## product complex for the gas-phase abstraction reaction Ta(CH3)3Cl2 + CF3 → Ta(CH2)(CH3)2Cl2 + CHF3, doublet
PBE0-D3(BJ)//ωB97X-D3(BJ) results
remark: not checked against measurements
enthalpy at 298 K relative to the separated reactants: -41.8 kJ/mol

## the reactant complex of the gas-phase protolysis MoI4 + H2O2 → Mo(OOH)I3 + HI, triplet
PBE0-D3(BJ)//ωB97X-D3(BJ) results
remark: not checked against measurements
enthalpy at 298 K relative to the separated reactants: -44.2 kJ/mol